Computed values

* InGaZnO4 (R3m) containing 1.4×10²¹ cm⁻³ of B_Ga defects (11.1% of Ga sites), crystal with Ga and Zn in separate layers, periodic array of neutral dopants, at the undoped r2SCAN lattice, site symmetry m, no spin-orbit coupling: HSE06 on r²SCAN geometries (remark: not checked against measurements; another form is close in energy, and other methods may prefer it) no. of free carriers per dopant (host conduction or valence band) 0.00, calculated lowest unoccupied minus highest occupied band energy in the doped supercell over the k-point set 2.626 eV
* InGaZnO4 (space group R3m) with 6.25% Lu substitution on the In sublattice (7.7×10²⁰ cm⁻³), crystal with Ga and Zn in separate layers, periodic array of neutral dopants, at the undoped r2SCAN lattice, no spin-orbit coupling: DFT-r2SCAN (remark: not checked against measurements) no. of free carriers per dopant (host conduction or valence band) 0.00
* Al-doped GaN (P63mc, 2.78% of Ga sites substituted, 1.2×10²¹ cm⁻³), periodic array of neutral dopants, at the undoped r2SCAN lattice, no spin-orbit coupling: HSE06 on r²SCAN geometries (remark: not checked against measurements) no. of free carriers per dopant (host conduction or valence band) 0.00, calculated bandgap of the undoped material 3.199 eV, calculated lowest unoccupied minus highest occupied band energy in the doped supercell over the k-point set 3.240 eV
* MoSe2 (2H polytype, P63/mmc) containing 3.2×10²⁰ Te atoms per cm³ on 1% of its Se lattice sites, bulk layered crystal, periodic array of neutral dopants, at the undoped r2SCAN+rVV10 lattice, no spin-orbit coupling: TASK on r²SCAN+rVV10 geometries (remark: not checked against measurements) no. of free carriers per dopant (host conduction or valence band) 0.00
* 3C-SiC (F-43m) with Cd on 3.12% of the Si sites (1.5×10²¹ cm⁻³), periodic array of neutral dopants, at the undoped r2SCAN lattice, no spin-orbit coupling: HSE06 on r²SCAN geometries (remark: not checked against measurements; one dopant per cell can't show mixed charge states) no. of free carriers per dopant (host conduction or valence band) 0.00
* S-substituted beta-Ga2O3 (C2/m, O-site fraction 1.11%, dopant concentration 6.3×10²⁰ cm⁻³), periodic array of neutral dopants, site beside 3 Ga (1 of them tetrahedral), at the undoped r2SCAN lattice, no spin-orbit coupling: LAK on r²SCAN geometries (remark: not checked against measurements) no. of free carriers per dopant (host conduction or valence band) 0.00
* InSb (F-43m) with Tl on 3.12% of the In sites (4.5×10²⁰ cm⁻³), periodic array of neutral dopants, at the undoped r2SCAN+rVV10 lattice, no spin-orbit coupling: DFT-r2SCAN (remark: not checked against measurements) no. of free carriers per dopant (host conduction or valence band) 0.00
* C-doped InAlP2 (P-4m2, 1.4×10²¹ cm⁻³, 12.5% of In sites substituted), ordered alloy, periodic array of neutral dopants, at the undoped r2SCAN lattice, site symmetry m, no spin-orbit coupling: DFT-r2SCAN (remark: not checked against measurements; another form is close in energy, and other methods may prefer it; one dopant per cell can't show mixed charge states) no. of free carriers per dopant (host conduction or valence band) 0.00
* MgZnO2, Pmc2₁ phase, with 6.25% of Zn replaced by W (1.3 × 10^21 cm^-3), ordered alloy, periodic array of neutral dopants, at the undoped r2SCAN lattice, site symmetry 1, no spin-orbit coupling: DFT-r2SCAN (remark: not checked against measurements; another form is close in energy, and other methods may prefer it; one dopant per cell can't show mixed charge states) no. of free carriers per dopant (host conduction or valence band) 0.00
* WSe2 (2H polytype, P63/mmc) containing 3.2×10²⁰ Re atoms per cm³ on 2% of its W lattice sites, bulk layered crystal, periodic array of neutral dopants, at the undoped r2SCAN+rVV10 lattice, site symmetry mm2, no spin-orbit coupling: LAK on r²SCAN+rVV10 geometries (remark: not checked against measurements; another form is close in energy, and other methods may prefer it; one dopant per cell can't show mixed charge states) no. of free carriers per dopant (host conduction or valence band) 0.00
* Re_Hf-doped HfS2 (P-3m1) at 4.17% site fraction, 6.2×10²⁰ Re/cm³, bulk layered crystal, periodic array of neutral dopants, at the undoped r2SCAN+rVV10 lattice, no spin-orbit coupling: TASK on r²SCAN+rVV10 geometries (remark: not checked against measurements; one dopant per cell can't show mixed charge states) no. of free carriers per dopant (host conduction or valence band) 0.00